Relaxed structures from a DFT study of Zn on Al's site at the Al core of the 30° Shockley partial in AlP (F-43m)

They can include metastable forms and reference structures, such as a clean host or a free molecule. Learned potentials proposed many of the starting structures, and made any amorphous part.

The defect in the dipole's cell (Al287P288Zn, charge -1), relaxed in r2SCAN:
576
Lattice="20.7067 -18.9869 0.9243 19.6401 18.9869 -0.847 0 0 15.4947" pbc="T T T"
P 12.066 9.086 -0.366
Al 27.742 9.868 -0.304
P 16.6 5.922 -0.201
P 23.322 5.912 -0.172
Al 18.843 6.706 -0.169
Al 25.553 6.697 -0.225
P 18.815 9.074 -0.182
P 25.519 9.068 -0.229
Al 14.318 9.879 -0.248
Al 21.052 9.86 -0.178
P 14.341 12.246 -0.224
Al 23.283 13.017 -0.172
Al 23.394 3.541 -0.116
P 21.054 12.231 -0.143
Al 16.585 13.037 -0.15
P 16.653 15.405 -0.062
P 23.309 15.389 -0.098
Al 14.694 0.404 0.037
Al 21.284 0.383 0.025
Al 18.896 16.203 -0.042
P 12.532 -0.444 0.127
Al 25.953 -2.764 0.212
P 30.552 -3.474 0.336
Al 12.556 -2.82 0.273
Al 10.359 -6.081 0.45
Al 30.534 -5.835 0.445
P 10.396 -3.754 0.454
P 8.101 -6.761 0.572
Al 5.881 -2.794 0.684
Zn 32.828 -2.727 0.792
P 5.932 -0.41 0.817
Al 3.773 0.428 0.923
P 39.807 -0.407 1.028
Al 37.577 0.384 1.092
P 33.009 -0.365 1.202
P 4.088 2.784 1.161
Al 6.362 3.555 1.225
P 6.42 5.926 1.324
Al 33.316 3.607 1.419
P 33.352 5.977 1.457
Al 8.682 6.694 1.497
Al 10.944 9.919 1.546
P 9.254 -0.592 1.614
P 11.03 2.716 1.607
P 31.084 2.931 1.577
P 13.215 5.92 1.646
Al 28.886 6.756 1.6
P 28.869 9.119 1.617
Al 13.27 3.551 1.72
P 26.675 5.924 1.705
Al 15.465 6.71 1.723
P 15.448 9.078 1.699
Al 24.403 9.854 1.717
P 24.397 12.225 1.748
P 29.017 -0.418 1.848
P 17.797 2.759 1.823
P 24.514 2.755 1.825
Al 20.035 3.545 1.834
Al 26.739 3.547 1.759
P 19.967 5.914 1.775
Al 22.203 6.7 1.765
P 22.171 9.07 1.755
Al 17.692 9.868 1.753
P 17.707 12.238 1.787
Al 19.944 13.029 1.804
Al 24.654 0.384 1.933
P 20.001 15.402 1.887
Al 22.234 16.204 1.865
P 15.721 -0.399 2.027
P 22.425 -0.408 1.965
Al 11.359 0.387 1.981
Al 17.945 0.394 1.979
P 18.091 -16.221 2.131
Al 20.319 -15.421 2.091
P 20.327 -3.56 2.101
Al 15.852 -2.768 2.132
Al 22.565 -2.775 2.103
P 20.391 -13.046 2.167
Al 22.63 -12.256 2.175
Al 15.937 -12.239 2.227
P 22.655 -9.882 2.201
Al 18.174 -9.086 2.205
Al 24.901 -9.093 2.241
P 18.152 -6.715 2.188
P 24.893 -6.722 2.213
Al 20.387 -5.93 2.17
P 13.634 -3.572 2.231
P 27.093 -3.554 2.189
Al 29.352 -2.744 2.191
Al 31.089 0.643 2.153
P 15.942 -9.868 2.251
Al 13.675 -5.945 2.27
Al 27.141 -5.922 2.275
Al 9.225 -2.898 2.305
P 29.411 -9.907 2.377
Al 11.469 -9.111 2.379
P 11.454 -6.747 2.41
P 31.672 -6.685 2.412
Al 6.981 -5.98 2.519
Al 33.934 -5.901 2.631
P 6.999 -3.614 2.57
Al 7.242 0.397 2.626
P 33.992 -3.558 2.715
Al 36.228 -2.794 2.815
P 2.748 -0.406 2.871
Al 0.532 0.4 2.926
P 36.464 -0.417 3.01
Al 34.235 0.368 3.087
P 7.544 2.719 3.145
P 34.397 2.766 3.327
Al 32.239 6.743 3.413
Al 9.825 3.466 3.479
Al 30.034 3.677 3.546
P 9.82 5.859 3.462
P 29.992 6.031 3.534
P 12.066 9.083 3.506
Al 12.064 6.7 3.56
Al 25.557 6.708 3.645
P 25.526 9.08 3.644
Al 14.319 9.873 3.628
Al 27.752 9.882 3.566
P 14.406 2.754 3.695
P 27.855 2.757 3.688
Al 16.657 3.544 3.742
P 16.595 5.913 3.674
P 23.327 5.917 3.699
Al 18.839 6.702 3.706
P 18.817 9.073 3.691
Al 21.055 9.863 3.696
P 14.34 12.24 3.651
P 21.067 12.237 3.729
Al 16.584 13.033 3.728
Al 23.3 13.028 3.7
Al 27.977 0.366 3.813
P 21.164 2.755 3.778
Al 23.393 3.545 3.753
P 16.653 15.403 3.823
P 23.358 15.407 3.773
Al 18.891 16.202 3.839
P 19.087 -0.405 3.909
P 25.745 -0.406 3.9
Al 14.539 0.394 3.931
Al 21.306 0.387 3.89
P 21.433 -16.211 4.022
Al 23.677 -15.413 4.03
Al 19.205 -2.773 4.03
P 12.278 -0.408 4.047
Al 16.973 -15.424 4.081
P 17.042 -13.043 4.149
P 23.752 -13.041 4.114
Al 19.272 -12.253 4.111
P 19.29 -9.878 4.139
Al 21.528 -9.09 4.134
P 21.513 -6.718 4.115
Al 17.033 -5.934 4.127
Al 23.757 -5.933 4.136
P 16.979 -3.564 4.064
P 23.698 -3.564 4.063
Al 25.942 -2.768 4.091
Al 26.002 -12.253 4.176
P 26.036 -9.877 4.191
Al 14.827 -9.094 4.199
P 14.806 -6.725 4.19
P 28.302 -6.695 4.237
P 30.579 -3.456 4.216
Al 12.492 -2.775 4.152
P 12.602 -9.884 4.285
Al 28.289 -9.08 4.289
Al 10.306 -5.92 4.331
Al 30.553 -5.849 4.315
P 10.258 -3.511 4.343
P 8.094 -6.736 4.445
Al 5.956 -2.791 4.552
Al 32.889 -2.758 4.632
P 6.227 -0.414 4.643
Al 3.958 0.395 4.769
Al 31.131 0.643 4.753
P 39.749 -0.407 4.913
Al 37.527 0.392 4.976
P 4.12 2.765 5.026
P 33.197 -0.427 5.07
Al 6.381 3.544 5.081
P 6.43 5.92 5.186
Al 33.339 3.62 5.284
P 33.359 5.985 5.336
Al 8.686 6.693 5.364
Al 10.945 9.91 5.419
P 10.984 2.685 5.507
P 31.13 2.902 5.46
P 13.203 5.901 5.523
Al 28.88 6.766 5.482
P 28.866 9.126 5.492
Al 13.246 3.525 5.603
Al 26.728 3.552 5.61
P 19.969 5.913 5.647
P 26.67 5.928 5.576
Al 15.457 6.696 5.598
Al 22.204 6.698 5.637
P 15.447 9.067 5.573
P 22.171 9.068 5.628
Al 24.403 9.85 5.591
Al 17.692 9.861 5.625
P 24.393 12.219 5.626
P 17.803 2.758 5.693
P 24.504 2.757 5.695
Al 20.039 3.545 5.706
P 17.712 12.232 5.658
Al 19.949 13.027 5.674
Al 22.244 16.209 5.725
P 15.739 -0.406 5.837
P 22.404 -0.41 5.848
P 29.186 -0.355 5.752
Al 17.957 0.393 5.821
Al 24.624 0.385 5.816
P 20.012 15.401 5.754
P 18.079 -16.216 6.005
Al 20.311 -15.417 5.966
P 20.388 -13.042 6.041
Al 22.627 -12.247 6.049
Al 20.386 -5.931 6.047
P 20.324 -3.561 5.982
Al 15.852 -2.774 5.988
Al 22.56 -2.776 5.981
Al 15.943 -12.236 6.101
P 15.944 -9.865 6.13
P 22.657 -9.874 6.074
Al 18.175 -9.085 6.082
Al 24.904 -9.086 6.117
P 18.15 -6.714 6.068
P 24.902 -6.712 6.086
Al 13.679 -5.951 6.126
Al 27.153 -5.91 6.15
P 13.635 -3.58 6.062
P 27.122 -3.535 6.057
Al 29.376 -2.699 6.086
Al 11.235 0.376 6.066
P 29.412 -9.907 6.248
Al 11.468 -9.116 6.22
P 11.457 -6.753 6.215
P 31.668 -6.691 6.292
Al 6.977 -5.991 6.405
Al 9.196 -2.893 6.406
Al 33.93 -5.928 6.505
P 6.977 -3.629 6.483
P 33.972 -3.557 6.612
Al 36.237 -2.777 6.69
P 2.774 -0.398 6.674
Al 7.117 0.42 6.715
Al 0.551 0.402 6.754
P 36.427 -0.405 6.919
Al 34.201 0.409 7.035
P 7.505 2.755 7.042
P 9.206 -0.583 7.085
P 34.396 2.785 7.207
P 9.812 5.873 7.337
Al 32.233 6.754 7.287
Al 9.801 3.485 7.367
Al 30.013 3.632 7.394
P 29.997 5.998 7.397
Al 12.062 6.701 7.434
P 12.067 9.085 7.38
Al 27.742 9.869 7.444
P 16.602 5.919 7.546
Al 25.552 6.697 7.522
P 25.519 9.068 7.519
Al 14.321 9.869 7.498
P 14.347 12.241 7.521
Al 27.992 0.411 7.636
P 14.43 2.757 7.565
P 27.826 2.779 7.551
Al 23.393 3.542 7.631
Al 16.67 3.554 7.612
P 23.321 5.912 7.576
Al 18.844 6.704 7.578
P 18.817 9.072 7.565
Al 21.054 9.859 7.57
P 21.057 12.229 7.605
Al 16.595 13.03 7.597
Al 23.286 13.016 7.575
P 23.312 15.388 7.65
P 25.768 -0.398 7.747
P 21.161 2.753 7.655
P 16.661 15.401 7.687
Al 18.908 16.204 7.707
P 19.052 -0.402 7.79
Al 14.694 0.403 7.784
Al 21.283 0.384 7.772
P 21.439 -16.211 7.887
Al 23.685 -15.415 7.89
P 16.96 -3.557 7.94
P 23.708 -3.559 7.932
Al 19.19 -2.77 7.905
P 12.532 -0.445 7.874
Al 16.98 -15.422 7.961
P 17.043 -13.043 8.025
P 23.755 -13.043 7.979
Al 19.273 -12.253 7.988
Al 26.007 -12.263 8.043
P 19.294 -9.878 8.013
Al 21.531 -9.089 8.009
P 21.518 -6.717 7.988
Al 17.022 -5.929 8.002
Al 23.761 -5.93 8.009
Al 12.556 -2.82 8.02
Al 25.955 -2.761 7.959
P 26.037 -9.884 8.063
Al 14.816 -9.088 8.074
P 14.79 -6.716 8.067
P 28.298 -6.702 8.113
P 30.562 -3.47 8.103
P 12.582 -9.861 8.16
Al 28.288 -9.087 8.164
Al 10.359 -6.08 8.197
Al 30.547 -5.862 8.2
P 10.396 -3.754 8.201
P 8.1 -6.761 8.32
Al 5.883 -2.794 8.431
Al 32.836 -2.724 8.539
P 5.933 -0.41 8.564
Al 3.774 0.428 8.671
P 39.809 -0.406 8.775
Al 37.583 0.39 8.839
P 33.006 -0.366 8.931
P 4.088 2.784 8.909
Al 6.362 3.555 8.972
P 6.42 5.926 9.072
Al 33.315 3.609 9.167
P 33.351 5.976 9.204
Al 8.682 6.692 9.245
P 31.087 2.918 9.321
Al 28.885 6.756 9.348
Al 10.945 9.906 9.297
P 9.254 -0.593 9.361
P 11.03 2.715 9.354
P 13.215 5.918 9.393
P 15.451 9.074 9.445
P 28.868 9.118 9.365
Al 13.27 3.549 9.467
Al 26.737 3.547 9.507
P 19.966 5.914 9.523
P 26.673 5.924 9.453
Al 15.466 6.705 9.47
Al 22.202 6.699 9.513
P 22.171 9.07 9.503
Al 17.694 9.865 9.5
Al 24.403 9.854 9.464
P 17.711 12.236 9.535
P 24.397 12.225 9.496
P 29.005 -0.422 9.596
P 17.797 2.758 9.571
P 24.512 2.755 9.572
Al 20.035 3.545 9.582
Al 19.948 13.028 9.551
P 20.006 15.4 9.635
Al 22.238 16.204 9.612
P 22.423 -0.407 9.711
Al 11.359 0.387 9.728
Al 17.944 0.394 9.727
Al 24.651 0.385 9.68
Al 20.322 -15.42 9.839
P 20.326 -3.561 9.847
Al 22.563 -2.775 9.849
P 15.721 -0.399 9.774
P 18.092 -16.218 9.878
P 20.391 -13.045 9.915
Al 22.631 -12.255 9.922
P 22.656 -9.882 9.948
P 18.151 -6.716 9.935
Al 20.386 -5.931 9.916
P 27.097 -3.557 9.934
Al 15.851 -2.769 9.88
Al 31.065 0.64 9.924
Al 15.937 -12.241 9.974
P 15.941 -9.87 9.998
Al 18.173 -9.087 9.952
Al 24.901 -9.094 9.99
P 24.893 -6.722 9.96
Al 13.675 -5.945 10.017
Al 27.142 -5.926 10.028
P 13.633 -3.572 9.979
Al 29.345 -2.737 9.979
P 29.41 -9.908 10.126
Al 11.468 -9.111 10.127
Al 9.225 -2.898 10.053
P 11.454 -6.747 10.158
P 31.67 -6.695 10.169
Al 6.981 -5.98 10.267
P 7 -3.614 10.318
Al 33.933 -5.933 10.375
Al 7.243 0.397 10.373
P 33.98 -3.563 10.457
Al 36.248 -2.786 10.558
P 2.748 -0.406 10.618
Al 0.532 0.401 10.676
P 36.464 -0.416 10.755
Al 34.238 0.357 10.864
P 7.543 2.718 10.893
P 34.391 2.755 11.069
Al 9.825 3.465 11.227
P 9.819 5.858 11.209
Al 32.238 6.742 11.162
Al 30.035 3.671 11.294
P 29.992 6.026 11.279
Al 12.064 6.697 11.309
P 12.066 9.08 11.256
Al 27.751 9.883 11.314
P 14.406 2.754 11.443
P 27.854 2.755 11.435
P 16.595 5.913 11.422
P 23.326 5.916 11.447
Al 25.556 6.708 11.393
P 18.817 9.073 11.439
P 25.526 9.08 11.391
Al 14.319 9.869 11.37
Al 21.055 9.863 11.444
P 14.341 12.237 11.394
Al 23.3 13.028 11.448
P 21.164 2.755 11.526
Al 16.657 3.544 11.49
Al 23.392 3.545 11.502
Al 18.839 6.702 11.454
P 21.067 12.236 11.478
Al 16.584 13.032 11.473
P 23.358 15.407 11.521
P 25.74 -0.408 11.646
Al 21.306 0.387 11.638
Al 27.97 0.364 11.57
P 16.65 15.402 11.567
Al 18.888 16.201 11.582
P 19.086 -0.405 11.656
Al 14.539 0.394 11.679
P 21.433 -16.211 11.77
Al 16.971 -15.43 11.83
Al 23.677 -15.414 11.778
P 16.979 -3.564 11.811
P 23.694 -3.566 11.806
Al 19.205 -2.773 11.778
Al 25.938 -2.77 11.84
P 12.278 -0.408 11.795
P 17.038 -13.048 11.897
P 23.752 -13.042 11.862
Al 19.27 -12.256 11.859
Al 26.001 -12.254 11.924
P 19.288 -9.88 11.886
P 26.036 -9.878 11.939
Al 14.826 -9.095 11.946
Al 21.527 -9.092 11.882
P 14.806 -6.726 11.937
P 21.511 -6.72 11.861
Al 17.033 -5.934 11.874
Al 23.755 -5.935 11.884
Al 12.492 -2.775 11.9
P 12.601 -9.885 12.032
Al 28.288 -9.082 12.041
P 28.3 -6.698 11.987
P 30.575 -3.458 11.976
Al 10.306 -5.92 12.079
Al 30.552 -5.854 12.079
P 10.258 -3.511 12.09
P 8.094 -6.736 12.192
Al 5.957 -2.791 12.3
Al 32.884 -2.765 12.424
P 6.227 -0.414 12.39
Al 3.958 0.395 12.517
Al 31.129 0.631 12.52
P 39.745 -0.408 12.66
Al 37.522 0.389 12.737
P 33.197 -0.432 12.833
P 4.12 2.765 12.774
Al 6.381 3.543 12.829
P 6.429 5.918 12.934
Al 33.338 3.615 13.035
P 33.358 5.981 13.081
Al 8.685 6.692 13.111
P 31.129 2.895 13.208
Al 28.88 6.765 13.228
P 28.866 9.125 13.238
Al 10.943 9.913 13.169
P 10.984 2.685 13.255
P 13.203 5.901 13.271
P 26.67 5.927 13.323
Al 15.456 6.7 13.345
P 15.444 9.071 13.32
Al 24.402 9.85 13.339
P 17.803 2.759 13.441
P 24.505 2.755 13.442
Al 13.246 3.526 13.351
Al 26.728 3.55 13.359
P 19.968 5.914 13.395
Al 22.204 6.698 13.385
P 22.17 9.068 13.377
Al 17.689 9.864 13.372
P 17.708 12.234 13.406
P 24.392 12.219 13.374
Al 19.946 13.028 13.421
P 29.179 -0.369 13.498
Al 20.039 3.545 13.454
P 20.007 15.401 13.5
Al 22.239 16.208 13.472
P 15.739 -0.406 13.585
P 22.403 -0.411 13.596
Al 17.957 0.393 13.569
Al 24.624 0.384 13.566
Al 20.309 -15.419 13.714
P 20.323 -3.562 13.729
Al 15.853 -2.774 13.736
Al 22.56 -2.777 13.728
P 18.077 -16.219 13.753
P 20.386 -13.044 13.789
Al 15.942 -12.238 13.849
Al 22.625 -12.249 13.797
P 22.655 -9.876 13.821
Al 18.174 -9.086 13.829
P 18.15 -6.715 13.815
P 24.898 -6.715 13.833
Al 20.385 -5.932 13.794
P 13.636 -3.58 13.81
P 27.108 -3.539 13.798
Al 11.235 0.376 13.814
P 15.943 -9.867 13.878
Al 24.901 -9.088 13.865
Al 13.679 -5.951 13.874
Al 27.148 -5.912 13.902
Al 29.369 -2.72 13.867
P 29.411 -9.91 13.997
Al 11.468 -9.116 13.967
P 11.457 -6.753 13.962
P 31.67 -6.693 14.043
Al 6.976 -5.991 14.153
Al 33.932 -5.91 14.248
P 6.976 -3.629 14.232
Al 9.196 -2.893 14.154
P 33.969 -3.572 14.354
Al 36.206 -2.79 14.434
P 2.772 -0.399 14.421
Al 0.548 0.4 14.502
Al 7.117 0.419 14.463
P 36.417 -0.412 14.668
P 9.206 -0.583 14.832
Al 34.187 0.404 14.823
P 7.505 2.755 14.789
P 34.398 2.788 14.952
Al 32.234 6.753 15.035
Al 9.801 3.486 15.115
Al 30.013 3.634 15.143
P 9.812 5.873 15.085
P 29.997 6 15.142
Al 12.061 6.704 15.182
P 14.43 2.758 15.312
P 27.827 2.777 15.298
Al 27.998 0.408 15.387
P 21.162 2.752 15.403
Al 16.669 3.557 15.359
P 19.053 -0.402 15.537
P 25.77 -0.399 15.495
P 21.437 -16.213 15.634
Al 23.683 -15.417 15.638
Al 16.978 -15.42 15.71
P 23.753 -13.045 15.726
Al 19.273 -12.252 15.736
P 21.517 -6.718 15.735
Al 17.022 -5.929 15.749
P 16.961 -3.557 15.687
P 23.706 -3.56 15.68
Al 19.192 -2.77 15.652
P 17.044 -13.041 15.773
Al 26.004 -12.266 15.791
P 19.293 -9.878 15.761
P 26.033 -9.889 15.81
Al 14.816 -9.088 15.821
Al 21.531 -9.09 15.757
P 14.79 -6.716 15.814
Al 23.76 -5.93 15.757
P 12.582 -9.862 15.907
Al 28.283 -9.09 15.911
P 28.292 -6.711 15.858
